DFT results

Ca4Au5In intermetallic (space group P4/mmm, #123), neutral vacancy on the In sublattice, calculated in a cell of 40 atoms / PBEsol / density of states within about 0.4 eV of the Fermi level: 0.522 states/eV per atom
VPt3 intermetallic (space group P63/mmc, #194), Pt-site Cu, 1 out of 18 / PBEsol (remark: doubtful: the cells may be in different spin or electronic states, so their differences needn't come from the stated change) / density of states within about 0.4 eV of the Fermi level: 0.981 states/eV per atom / spin polarisation near the Fermi level: 3.20 % / net spin moment of the cell: 0.686 μB / largest spin moment on one atom: 0.762 μB
Fe2CrCSn (space group P4/mmm, #123) / PBEsol / density of states within about 0.4 eV of the Fermi level: 0.920 states/eV per atom / spin polarisation near the Fermi level: -18.16 % / largest spin moment on one atom: 1.061 μB
Hf4FeIr3 intermetallic (space group I4/mmm, #139), neutral Ir on the Hf site, calculated in a cell of 32 atoms / PBEsol / density of states within about 0.4 eV of the Fermi level: 0.722 states/eV per atom / spin polarisation near the Fermi level: 2.41 % / largest spin moment on one atom: 1.673 μB
V8W intermetallic (space group I4/mmm, #139), vanadium-site Mn (14-fold site), 1 out of 24 / PBEsol / density of states within about 0.4 eV of the Fermi level: 1.334 states/eV per atom
Pd7SnSb2 (palladium tin antimonide) (space group I4/mmm, #139), neutral vacancy on the Pd sublattice (8-fold site), calculated in a cell of 30 atoms / r²SCAN / density of states within about 0.4 eV of the Fermi level: 0.361 states/eV per atom
Cd2Cu3Ga intermetallic (space group P63/mmc, #194) / r²SCAN (remark: doubtful) / density of states within about 0.4 eV of the Fermi level: 0.184 states/eV per atom
ScVPd14 intermetallic (space group P4/mmm, #123), neutral vacancy on the Pd sublattice (site 4 of 5), calculated in a cell of 32 atoms / r2SCAN+rVV10 / density of states within about 0.4 eV of the Fermi level: 1.044 states/eV per atom / spin polarisation near the Fermi level: 17.05 % / net spin moment of the cell: 2.53 μB / largest spin moment on one atom: 1.676 μB
Ir2PdSn4 intermetallic (space group R-3m, #166), Sn-site Pb (6-fold site), 1 out of 16 / r²SCAN / density of states within about 0.4 eV of the Fermi level: 0.406 states/eV per atom
PtPd14Cu intermetallic (space group Amm2, #38), neutral Pt on the Pd site (site 1 of 7), calculated in a cell of 48 atoms / HISS / density of states within about 0.4 eV of the Fermi level: 1.012 states/eV per atom
CrPd4Au4 intermetallic (space group I4/mmm, #139), neutral Cr on the Pd site, calculated in a cell of 27 atoms / PBEsol (remark: not the ground state) / density of states within about 0.4 eV of the Fermi level: 0.802 states/eV per atom / spin polarisation near the Fermi level: 50.12 % / net spin moment of the cell: 14.32 μB / largest spin moment on one atom: 3.339 μB
Ni5Si3 (space group P63/mcm), Fe substituting for Ni (8-fold site), 1 in 20 / r2SCAN+rVV10 / density of states within about 0.4 eV of the Fermi level: 0.367 states/eV per atom